First-principles data

When SrMgAg₅ [I4̄m2, #119] (-1.5% uniaxial strain parallel to [001]) is calculated with r2SCAN meta-GGA, the wavenumber of the lowest-lying optical phonon at the Brillouin zone centre (negative if imaginary) is 66.44 cm-1.
We ran DFT (PBEsol) on Mg₂Cd₃Se₃Te₂ [R3m, #160] (-1.2% uniaxial strain parallel to [0001]) and found that its calculated band gap is 0.4 eV.
When LaAu₃Ge [Cm, #8] is calculated with DFT (PBEsol), the ΔHf is -0.6 eV/atom.
When ZrMoN [P4/nmm, #129] (12 GPa) is calculated with MACE-MPA-0 (machine-learned potential) (remark: without LO-TO splitting), the top zone-centre optical mode is 595 cm-1.
We ran PET-OMAD-S (machine-learned potential) on Ca₂MgPAs [Cmc2₁, #36] and found that its compression modulus is 47 GPa.
We ran HSE06 hybrid DFT on TlRbBi2S4 [C2] (on the lattice of CsRbBi2S4) (remark: without LO-TO splitting) and found that its top zone-centre optical mode is 313 cm-1.
We ran r2SCAN meta-GGA on SrAg2Se2 [P-3m1] and found that its hole conductivity effective mass (directional harmonic mean) is 0.303 m₀.
When AgCuZnSiTeSe₃ [P1, #1] is calculated with PET-OMat-S (machine-learned potential), the Voigt–Reuss–Hill shear modulus is 20.56 GPa, the isotropic Young's modulus in the Voigt–Reuss–Hill (VRH) scheme is 54.52 GPa, the Γ-point frequency of the computational cell's topmost phonon branch is 356.5 cm-1, the mixing energy relative to AgCuZnSiSe₄ and AgCuZnSiTe₄ in the I4̄ structure is 10.09 meV atom⁻¹, the Voigt-Reuss-Hill Poisson ratio ν_VRH is 0.326 and the polycrystalline longitudinal sound velocity is 3.877 km/s.